Calculated properties

Q: What does GGA-PBE give for neutral V_{O} (next to 2 Al, 1 Cu and 1 In) in monoclinic AlCu3In2O6 [C2/m, monoclinic] (cell size N_atoms = 36)?
A: The mean outward shift of the defect site's first shell of neighbours is -0.053 Å and the largest shift of a host atom is 0.711 Å.

Q: What does rev-vdW-DF2 give for a neutral Pt-on-S antisite (next to 1 Hf and 2 Pt) in HfPtS2Se2 [Pm] (24-atom cell)?
A: The mean outward shift of the defect site's first shell of neighbours is -0.075 Å and the largest shift of a host atom is 0.230 Å.

Task: estimate the GGA-PBEsol result for neutral V_{Nb} in rhombohedral CNNb2 [R-3m, rhombohedral] (cell size N_atoms = 28).
Answer: mean outward shift of the defect site's first shell of neighbours 0.041 Å and largest shift of a host atom 0.144 Å

Q: What does GGA-PBE give for neutral V_{N} in tetragonal NRuTa [P4/nmm, tetragonal] (cell size N_atoms = 24)?
A: The mean outward shift of the defect site's first shell of neighbours is -0.060 Å and the largest shift of a host atom is 0.198 Å.

Q: What does GGA-PBEsol give for neutral V_{Mn} in monoclinic CoMnSb6 [C2/m, monoclinic] (cell size N_atoms = 32)?
A: The mean outward shift of the defect site's first shell of neighbours is -0.056 Å and the largest shift of a host atom is 0.068 Å.

Q: What does r²SCAN give for a neutral V-on-Si antisite in A15 V3Si [Pm-3n] (32-atom cell)?
A: The mean outward shift of the defect site's first shell of neighbours is 0.015 Å and the largest shift of a host atom is 0.018 Å.

Task: estimate the r²SCAN result for neutral Al_{As} (site 2 of 6) in trigonal AlAs6Ga5 [P3m1, trigonal] (cell size N_atoms = 36).
Answer: mean outward shift of the defect site's first shell of neighbours 0.021 Å and largest shift of a host atom 0.053 Å

Q: What does GGA-PBEsol give for neutral V_{In} in trigonal Cu2InO4Sc [P-3m1, trigonal] (cell size N_atoms = 32)?
A: The mean outward shift of the defect site's first shell of neighbours is 0.177 Å and the largest shift of a host atom is 0.302 Å.